Calculated properties

PBEsol + Landauer transport run on Ti at the Σ3(111)[1-10] symmetric tilt CTB of fcc Ir, substituting for Ir, 1.3 solute atoms per nm² (remark: the same calculation in r2SCAN missed its lab check on pure metals' clean boundaries; may not be converged) finished: specific resistance added to the clean boundary's = 0.0899 fΩ m², specific resistance = 0.186 fΩ m², mean electron reflection probability = 26.3 %, Landauer conductance per area = 1.411 ×10¹⁵ S/m²